{"compound": "Ba2Si2Se", "space_group": "C2/c", "method": "r2SCAN", "ρ_calc [g cm⁻³]": 3.76, "decomposition energy ΔE_d (compound minus competing phases) [meV per atom]": 141, "crystal binding energy relative to isolated atoms [eV per atom]": 4.28}
{"compound": "Cd15ZnSe15S17", "space_group": "R3", "method": "r2SCAN", "ρ_calc [g cm⁻³]": 5.31, "decomposition energy ΔE_d (compound minus competing phases) [meV per atom]": 86, "crystal binding energy relative to isolated atoms [eV per atom]": 2.66}
{"compound": "LaY3Hf2Ta2N10", "space_group": "P1", "method": "r2SCAN", "ρ_calc [g cm⁻³]": 8.84, "decomposition energy ΔE_d (compound minus competing phases) [meV per atom]": 26, "crystal binding energy relative to isolated atoms [eV per atom]": 6.87}
{"compound": "Cs2Au", "space_group": "R-3m", "method": "r²SCAN+rVV10", "ρ_calc [g cm⁻³]": 3.97, "decomposition energy ΔE_d (compound minus competing phases) [meV per atom]": 51, "crystal binding energy relative to isolated atoms [eV per atom]": 1.96, "density of states at the Fermi energy [per eV per atom]": 0.73}